At the EAM (force field) level, TaTiW2 (P4/mmm) (1 + 1 superlattice) shows a compression modulus of 218 GPa.
According to DFT (PBEsol), ordered TiTa0.5Nb0.5 (P21/m, #11) (2/2 superlattice) has a compression modulus of 149 GPa.
At the PET-OMat-S (machine-learned potential) level, AgCu (R-3m) shows a compression modulus of 106 GPa.
According to SevenNet-l3i5 (machine-learned potential), LaCo2BC (I4mm) has a compression modulus of 139 GPa.
According to PET-MAD-S 1.6 (machine-learned potential), Mo2Ag2CuAl3 (P4mm) has a compression modulus of 150 GPa.
According to SevenNet-0 (machine-learned potential), ordered NbZr0.5Ti0.5Si2 (Pm, #6) has a compression modulus of 147 GPa.
At the SevenNet-0 (machine-learned potential) level, Ni2N (Pnnm) (remark: doubtful: it relaxed to a cell whose proportions differ from the given one's by over 8%) shows a compression modulus of 217 GPa.
At the PET-OMat-S (machine-learned potential) level, TiMnV4Mo2 (Pmmm) (1 + 1 superlattice) shows a compression modulus of 186 GPa.